{"compound": "amorphous HfO₂ with 6.7 OH/nm²", "system": "reaction C8H18O3P* + H2O → OctPO3H2 + OH* at a full inhibitor layer of octylphosphonic acid (bound by OctPO3H2 + OH* → PC8H17O3* + H* + H2O; 5.0 per nm²), cell footprint 1.19 nm², gas pressure set to 10 Pa", "method": "transition-state theory on rev-vdW-DF2//r2SCAN+rVV10", "remark": "r2SCAN+rVV10 missed its lab check on layers' densities and losses; one patch of a glass that a learned potential made; other bonds change too; with estimated vibrations", "−k_B d ln k_des/d(1/T) of the gaseous product at 250 °C [eV]": 1.23, "log10 of the desorption rate constant of the gaseous product in s⁻¹ at 250 °C": 10.5}
{"compound": "bare Cu(111) slab", "system": "reaction [C4H9S]* + Ru(acac)2(CO)2 → acac* + [C4H9S]Ru(acac)(CO)2 (Ru(acac)2(CO)2 = bis(acetylacetonato)dicarbonylruthenium) at a full inhibitor layer of butanethiol (bound by BuSH → C4H9S* + ½ H2; 6.1 per nm²), less one molecule per cell,, cell footprint 1.48 nm²", "method": "r2SCAN+rVV10", "remark": "not checked against measurements; a lower path may exist; a surface atom is drawn up, over an unknown barrier; an inhibitor lifts off the surface, over an unknown barrier; from a constrained structure, not a true saddle", "apparent barrier (transition state vs. separated reactants) [eV]": 4.03, "activation energy from the adsorbed state [eV]": 4.94}